DFT results

We ran r²SCAN+rVV10 on BaAsN [P-6m2, hexagonal] and found that its field gradient Vzz (As) is 24.0 ×10²¹ V/m², its field gradient's asymmetry (As) is 0.00, its quadrupole coupling size (As) is 181 MHz, its highest NQR line (As) is 90.3 MHz, its field gradient Vzz (N) is -7.41 ×10²¹ V/m² and its field gradient's asymmetry (N) is 0.00.
When LaRhPdAu [Pmmm, orthorhombic] is calculated with r2SCAN, the field gradient Vzz (La) is 6.51 ×10²¹ V/m², the field gradient's asymmetry (La) is 0.63, the quadrupole coupling size (La) is 32.4 MHz, the highest NQR line (La) is 6.66 MHz, the field gradient Vzz (Rh) is -9.66 ×10²¹ V/m² and the field gradient's asymmetry (Rh) is 0.19.
We ran r2SCAN on ZnGaAlO4 [Imma, orthorhombic] and found that its field gradient Vzz (Zn) is 0.61 ×10²¹ V/m², its field gradient's asymmetry (Zn) is 0.57, its quadrupole coupling size (Zn) is 1.80 MHz, its highest NQR line (Zn) is 0.511 MHz, its field gradient Vzz (Ga) is -2.74 ×10²¹ V/m² and its field gradient's asymmetry (Ga) is 0.53.
We ran r2SCAN on ScVP [Pnma, orthorhombic] and found that its field gradient Vzz (Sc) is -0.95 ×10²¹ V/m², its field gradient's asymmetry (Sc) is 0.95, its quadrupole coupling size (Sc) is 5.06 MHz, its highest NQR line (Sc) is 0.978 MHz, its field gradient Vzz (V) is -2.43 ×10²¹ V/m² and its field gradient's asymmetry (V) is 0.49.
When α-Li2MnSnS4 is calculated with r2SCAN, the field gradient Vzz (Mn) is -0.83 ×10²¹ V/m², the field gradient's asymmetry (Mn) is 0.25, the quadrupole coupling size (Mn) is 6.63 MHz, the highest NQR line (Mn) is 1.96 MHz, the field gradient Vzz (Sn) is 0.88 ×10²¹ V/m² and the field gradient's asymmetry (Sn) is 0.39.
When Mg5Au4Zn2 [C2/m] is calculated with r2SCAN, the field gradient Vzz (Zn) is 2.46 ×10²¹ V/m², the field gradient's asymmetry (Zn) is 0.80, the quadrupole coupling size (Zn) is 7.25 MHz and the highest NQR line (Zn) is 1.98 MHz.
When LaMg11Rh [C2/m, monoclinic] is calculated with r2SCAN, the field gradient Vzz (La) is -5.80 ×10²¹ V/m², the field gradient's asymmetry (La) is 0.92, the quadrupole coupling size (La) is 28.9 MHz, the highest NQR line (La) is 5.63 MHz, the field gradient Vzz (Rh) is -2.58 ×10²¹ V/m² and the field gradient's asymmetry (Rh) is 0.21.
We ran r2SCAN on AcBiTiO6 [P-31c, trigonal] and found that its field gradient Vzz (Bi) is 6.73 ×10²¹ V/m², its field gradient's asymmetry (Bi) is 0.00, its quadrupole coupling size (Bi) is 68.7 MHz, its highest NQR line (Bi) is 11.4 MHz, its field gradient Vzz (Ac) is -10.8 ×10²¹ V/m² and its field gradient's asymmetry (Ac) is 0.00.
When Na2Sc2TiS6 [C2/m, monoclinic] is calculated with r2SCAN, the field gradient Vzz (Na) is -0.38 ×10²¹ V/m², the field gradient's asymmetry (Na) is 0.07, the quadrupole coupling size (Na) is 0.948 MHz, the highest NQR line (Na) is 0.474 MHz, the field gradient Vzz (Sc) is 0.42 ×10²¹ V/m² and the field gradient's asymmetry (Sc) is 0.18.
We ran r2SCAN on RaZnCm2S5 [I4/mcm, tetragonal] and found that its field gradient Vzz (Ra) is -11.3 ×10²¹ V/m², its field gradient's asymmetry (Ra) is 0.00, its field gradient Vzz (Zn) is -3.18 ×10²¹ V/m², its field gradient's asymmetry (Zn) is 0.00, its quadrupole coupling size (Zn) is 9.37 MHz and its highest NQR line (Zn) is 2.81 MHz.
We ran r2SCAN on Y2MgNi [P4/mmm] and found that its field gradient Vzz (Ni) is 0.50 ×10²¹ V/m², its field gradient's asymmetry (Ni) is 0.00, its quadrupole coupling size (Ni) is 1.95 MHz and its highest NQR line (Ni) is 0.973 MHz.
We ran r2SCAN on Ti4CN3 [Pm-3m, cubic] and found that its field gradient Vzz (C) is 0.00 ×10²¹ V/m², its field gradient Vzz (N) is 0.05 ×10²¹ V/m², its field gradient's asymmetry (N) is 0.00, its quadrupole coupling size (N) is 0.022 MHz and its highest NQR line (N) is 0.017 MHz.